Computed values

Task: estimate the HSE06 result for a (110) thin film of intermetallic ScHf₃Pt₂ (film thickness ~8 Å, plane indexed on the ordered lattice, Y replacing the outermost Sc atoms).
Answer: work function 3.0 eV

Q: What does r2SCAN give for the (110) surface of Zr8N2O3 (space group C2/m) (16.4 Å film)?
A: The surface energy per unit area is 2.1 J/m².

Q: What does HISS give for Bi replacing Sn in a sheet of S₄SnTe (1 in every 12 substituted)?
A: The ionization potential (IP) is 6.6 eV.

Task: estimate the r2SCAN50 result for Sn substituting for Al in Cs2LiAlCl6 (space group P-3m1) (16.7% Sn).
Answer: theoretical energy gap between occupied and unoccupied states 3.538 eV, M_tot per cell 1 Bohr magnetons and maximum local spin moment 0.339 Bohr magnetons

Task: estimate the HSE06 result for Ni replacing vanadium in Mg₂VO₄ (magnesium vanadium oxide) (space group #227) (1 in every 4 substituted) (remark: doubtful: it includes the strain energy of another functional's geometry).
Answer: ΔE_sub 5.2 eV

Task: estimate the BLYP result for AgSSe₂SrY (space group #63).
Answer: theoretical bandgap 1.8 eV

Q: What does WC give for a (10-10)-oriented surface of intermetallic WNi₂ (space group #191) (3.5 Å thick)?
A: The magnetization M is 0.5 Bohr magnetons per atom.

Task: estimate the LDA result for Ge₆SSe₄Te (space group #1).
Answer: theoretical energy gap between occupied and unoccupied states 0.196 eV and theoretical largest spacing between adjacent energy levels near the Fermi level 0.204 eV

Q: What does r2SCAN give for a (010)-oriented surface of ScPb₂BiO₆ (scandium lead bismuth oxide) (space group #14) (5.8 Å thick)?
A: The ionization potential (IP) is 5.5 eV.

Task: estimate the HSE12 result for a neutral Au vacancy in MgYAu2 (space group P4/mmm) (32-atom cell).
Answer: near-Fermi-level density of states (DOS, window half-width ≈ 0.4 eV) 0.354 states/eV per atom

Task: estimate the PBEsol result for a (110) thin film of intermetallic TiRuRhZn (thickness t ≈ 9 Å).
Answer: lattice parameter along the a axis 4.303 Å, b lattice parameter 5.908 Å, mean nearest-neighbour distance 2.531 Å and thickness excluding van der Waals radii 6.692 Å

Q: What does PBEsol give for Br replacing O (6-fold site) in CsNaTiO₃ (cesium sodium titanium oxide) (space group #63) (1 in every 24 substituted)?
A: The ΔE_sub is 3.8 eV.

Task: estimate the MS0 result for Sr replacing Ba (14-fold site) in Ba₂Mg₃Si₄ (barium magnesium silicide) (space group #2) (1 in every 8 substituted) (remark: doubtful: it includes the strain energy of another functional's geometry).
Answer: ΔE_sub 0.2 eV

Task: estimate the r2SCAN result for a neutral Ag monovacancy (site 3 of 4) in intermetallic Ag₅Al₃ (space group #115) (32-site supercell).
Answer: near-Fermi-level density of states (DOS, window half-width ≈ 0.4 eV) 0.270 states/eV per atom

Q: What does r2SCAN give for YRh₂As₂ (yttrium rhodium arsenide) (space group #129)?
A: The near-Fermi-level density of states (DOS, window half-width ≈ 0.2 eV) is 0.567 states/eV per atom.

Q: What does r2SCAN give for a (100)-oriented surface of nickel bismuthide (space group #63) (7.4 Å thick)?
A: The mean nearest-neighbour distance is 2.589 Å, the separation of the film's two opposite outermost atomic planes is 5.605 Å and the minimum distance between any two atoms is 2.527 Å.